Simulation summary

Crystal & System & Functional & Remark & Stable charge with the Fermi level at the VBM of amorphous InGaZnO4 [e] & Stable charge with the Fermi level at the CBM of amorphous InGaZnO4 [e] \\
\hline
an O vacancy with added H near the interface of amorphous SiO2 on amorphous InGaZnO4 & 0.3 Å into the amorphous SiO2 from interface 1 & r2SCAN & one site in one model; shallow levels aren't counted; the passivant doesn't stay bonded at the defect; its depth differs with its charge & 3 & 1 \\
oxygen vacancy with incorporated selenium near the interface between amorphous Al$_{2}$O$_{3}$ and the amorphous InGaZnO$_{4}$ beneath it & d$_{int}$ = 0.6 Å (in a-Al$_{2}$O$_{3}$, from interface #1) & HISS & one site in one model; shallow levels aren't counted; the passivant doesn't stay bonded at the defect; includes a wider rearrangement of the stack; its depth differs with its charge & 4 & 0.00 \\